Co2 In1 Y2 (Immm, No. 71), in the Y2Ir2In lattice
functional: PBEsol
net spin moment: 0.14 Bohr magnetons per atom

Ba4Hf3SnO12 (P4/mmm)
functional: MACE-MPA-0 (machine-learned potential)
compression modulus: 152 GPa

As1 P1 Rh2 Ti2 (P-4m2, No. 115)
functional: PBEsol
compression modulus: 181 GPa

Hg1 Te4 Zn3 (Amm2, No. 38)
functional: HSE06
a: 4.422 Å
length of lattice vector b: 8.843 Å
lattice constant c: 12.49 Å
crystal density: 6.166 g/cc
mean nearest-neighbour distance: 2.683 Å

As1 N1 Sc2 (P4/mmm, No. 123)
functional: RPA@r2SCAN
remark: doubtful: the cell and its end members may not have kept one structure
energy of mixing ΔE_mix (reference states: ScN and ScAs, both in space group Fm-3m): 599.0 meV atom⁻¹

C5 Mo1 Ti4 (I4/m, No. 87)
functional: LDA
remark: doubtful: it includes the strain energy of another functional's geometry
formation energy: -0.79 eV atom⁻¹

Ca1 Ir1 La2 (R3m, No. 160), P = 6 GPa
functional: HSE06
computed VBM–CBM gap: 0.00 eV

Ta3 Ti1 (C2/m, No. 12)
functional: EAM (force field)
mean atomic volume: 17.9 Å³ per atom

Cu1 Sn1 (P6/mmm, No. 191)
functional: PBEsol
lowest zone-center optical phonon frequency (negative if imaginary): 27.49 1/cm

L11 CuNi
functional: PBEsol
remark: doubtful
DOS within ~0.4 eV of E_F: 1.162 states/eV per atom
spin polarisation in the vicinity of the Fermi level: -16.84 %
max. atomic spin moment m_s: 0.189 Bohr magnetons

H1 Na1 Se1 (R-3m, No. 166)
functional: LDA
formation energy: -0.62 eV atom⁻¹
measured: H1 Na1 Se1 (II, R-3m): formation enthalpy -27.8 kcal/mol

Cd1 Li2 S1 Se2 Si1 Te1 (Cm, No. 8)
functional: r2SCAN
static k value: 8.4

Al1 Mo1 Ta1 Ti1 (Pmmm, No. 47)
functional: PET-MAD-S 1.6 (machine-learned potential)
remark: without LO-TO splitting
top zone-centre optical mode: 361 1/cm

Ag1 Ti1 Zr1 (I4mm, No. 107), +1% [100] uniaxial strain
functional: PBEsol
remark: without LO-TO splitting
top zone-centre optical mode: 249 1/cm

In2 Rh1 (Cmc21, No. 36)
functional: HSE06
DOS within ~0.2 eV of E_F: 0.277 states/eV per atom
Hill shear modulus: 34.92 GPa
E_Hill: 93.44 GPa
Poisson's ratio from the Hill-averaged bulk and shear moduli: 0.338
isotropic aggregate V_P: 4.128 km/s
speed of sound (shear waves, polycrystal): 2.042 km/s

Cu1 In1 O1 S1 (C2/m, No. 12)
functional: HSE06
largest normal-mode wavenumber at the simulation cell's Brillouin-zone center: 592.1 1/cm
energy of mixing ΔE_mix (reference states: CuInO2 and CuInS2, both in space group R-3m): 56.42 meV atom⁻¹